Simulation summary

- a parallel bilayer of CdI2-type ZnBr2 on GaSe in AbbA BcA stacking, sites lettered from the bottom, anions in capitals, strained to a common lattice: optB86b-vdW (remark: not checked against measurements; sensitive to the choice of valence shells) interlayer spacing between the facing atomic planes 3.258 Å
- SnSSe (Se-Sn-S from the bottom) on SnS2 bilayer in AbC AbC stacking, anion positions in capital letters, lowest plane first, strained to remove the lattice mismatch: r²SCAN+rVV10 (remark: not checked against measurements) interlayer spacing between the facing atomic planes 3.123 Å, electrostatic potential step (vacuum above minus below) -237.2 mV, interlayer shear mode of rigid layers 17.7 cm-1, interlayer breathing mode of rigid layers 29.9 cm-1, electron transfer from the lower layer to the upper -2.29 ×10¹² cm⁻²